Calculated properties

When a neutral Bi interstitial in Zr8Bi [I4/mmm] (27-atom cell) is calculated with HSE12, the near-Fermi-level density of states (DOS, window half-width ≈ 0.4 eV) is 0.688 states/eV per atom. We ran r2SCAN on Mn substituting for In in Pd3In [Pm-3m] (1 in 8) and found that its near-Fermi-level density of states (DOS, window half-width ≈ 0.4 eV) is 0.722 states/eV per atom, its spin polarization around the Fermi energy is 0.99 %, its net spin magnetisation per cell is 4.474 Bohr magnetons and its max. atomic spin moment m_s is 4.303 Bohr magnetons.